[r2SCAN meta-GGA] CoNi2AgN (P4/mmm): absolute value of the nuclear quadrupole coupling constant of nickel = 14.2 MHz, highest NQR transition frequency for Ni = 7.88 MHz, EFG Vzz (Ag) = -1.50 ×10²¹ V/m², Ag-site field-gradient asymmetry parameter = 0.00, EFG Vzz (N) = -1.06 ×10²¹ V/m², N-site field-gradient asymmetry parameter = 0.00
[r2SCAN meta-GGA] Sr3Pt4Al4 (I-43m): volume-normalised absorption cross-section of a small spherical particle in water over 400–700 nm = 22 μm²/μm³, volume-normalised absorption cross-section of a small spherical particle in water over 700–1350 nm = 7.0 μm²/μm³
[r2SCAN meta-GGA] Ba2Sr2Ga3 (C2/m, #12): absolute value of the nuclear quadrupole coupling constant of strontium = 40.9 MHz, highest NQR transition frequency for Sr = 6.82 MHz
[r²SCAN+rVV10] CuMg2GeSe4 (I-42m, #121): barycentre of the filled part of the Se 4p band referenced to the Fermi energy = -3.74 eV
[r²SCAN+rVV10] ZrOTe (P4/nmm, #129): conduction-band effective mass = 1.20 m0
[r2SCAN meta-GGA] LuTc2 (P63/mmc, #194): orbital-resolved DOS at EF for Lu 5d (eV⁻¹ per Lu atom) = 0.47, orbital-resolved DOS at EF for Lu 4f (eV⁻¹ per Lu atom) = 0.012, orbital-resolved DOS at EF for Tc 4d (eV⁻¹ per Tc atom) = 1.25
[r2SCAN meta-GGA] MgRh3Ir2 (C2/m, #12), 193Ir Mössbauer effect: iridium isomer shift referenced to metallic iridium = 0.50 mm/s
[r²SCAN+rVV10] Rb2Li2CeSe4 (C2/m, #12): mean atoms-in-molecules (AIM) basin volume for Rb = 28.8 Å3, mean atoms-in-molecules (AIM) basin volume for Li = 3.6 Å3, mean atoms-in-molecules (AIM) basin volume for Ce = 19.6 Å3, mean atoms-in-molecules (AIM) basin volume for Se = 40.5 Å3
[r2SCAN meta-GGA] U3ZrC4 (P2/c): resistivity–mean free path product along the worst axis = 30.0 ×10⁻¹⁶ Ω m²
[r2SCAN meta-GGA] ZrPo (P63/mmc, #194): CIELAB lightness L* = 77, CIE a* = -2, yellowness (b*) = 7, CIELAB chroma C* = 8
[HSE06 hybrid DFT] CsRb2MgCl5 (Immm, #71): calculated minimum direct band gap = 6.11 eV, calculated SOC-corrected band gap = 6.09 eV
[r²SCAN+rVV10] InSn2Te4 (I-42d, #122): real part of the dielectric function at 633 nm = 5.6, ε2 at 633 nm = 15
[r²SCAN+rVV10 shifted to the HSE06 gap] LiSr2InBr6 (R3, #146): long-wavelength limit of the optical refractive index n∞ = 1.86, optical dielectric constant = 3.44, 589 nm refractive index = 1.91, long-wavelength refractive-index anisotropy = 0.013, birefringence at a wavelength of 589 nm = 0.009, Abbe number = 20
[r2SCAN meta-GGA] LuRh3B2 (P6/mmm, #191): resistivity–mean free path product along the worst axis = 30.6 ×10⁻¹⁶ Ω m²
[r2SCAN meta-GGA] Mg4Ir2GaSi (P-6m2): average net Bader charge per Mg atom = 1.55 e, average net Bader charge per Ir atom = -3.19 e, average net Bader charge per Ga atom = 0.03 e, average net Bader charge per Si atom = 0.15 e
[r2SCAN meta-GGA] Ni2Sb (P4/nmm, #129), 121Sb Mössbauer effect: antimony isomer shift referenced to InSb = 1.58 mm/s, nuclear quadrupole coupling constant of antimony = 3.14 mm/s, EFG Vzz (Sb) = -7.17 ×10²¹ V/m², Sb-site field-gradient asymmetry parameter = 0.00
[r2SCAN meta-GGA] PuTcB2 (Pnma, #62): number of electrons in occupied 6d states per Pu atom = 2.5, barycentre of the filled part of the Pu 6d band referenced to the Fermi energy = -3.17 eV, number of electrons in occupied 5f states per Pu atom = 5.2, barycentre of the filled part of the Pu 5f band referenced to the Fermi energy = -1.24 eV, number of electrons in occupied 4d states per Tc atom = 5.9, barycentre of the filled part of the Tc 4d band referenced to the Fermi energy = -2.43 eV
[r²SCAN+rVV10] K2SnBr4 (P21212, #18): occupied Br 4p band centre relative to the VBM = -2.23 eV
[r2SCAN meta-GGA] ScRh3B2 (P6/mmm): elastic tensor component C11 = 371 GPa, elastic tensor component C12 = 139 GPa, elastic tensor component C13 = 177 GPa, elastic tensor component C33 = 372 GPa, elastic tensor component C44 = 120 GPa
[r2SCAN meta-GGA] Ta6WFe5 (Cmmm, #65): magnetization = 0.29 T, electron spin polarisation at εF = 37 %
[r²SCAN+rVV10] Ba6IrPd (C2/m, #12): mean atoms-in-molecules (AIM) basin volume for Ba = 49.4 Å3, mean atoms-in-molecules (AIM) basin volume for Ir = 44.8 Å3, mean atoms-in-molecules (AIM) basin volume for Pd = 44.6 Å3
[r2SCAN meta-GGA] V3Ag (Cmmm, #65): ε″ (interband, 3 eV) = 19, ε″ (interband, 5 eV) = 7.1
[r2SCAN meta-GGA] MgAg3ZnGa (P21/m, #11): EFG Vzz (Mg) = -0.58 ×10²¹ V/m², Mg-site field-gradient asymmetry parameter = 0.33, absolute value of the nuclear quadrupole coupling constant of magnesium = 2.81 MHz, highest NQR transition frequency for Mg = 0.824 MHz, EFG Vzz (Zn) = -1.88 ×10²¹ V/m², Zn-site field-gradient asymmetry parameter = 0.77
[r2SCAN meta-GGA] HfTi2N4 (Cmcm, #63): bulk modulus B = 266 GPa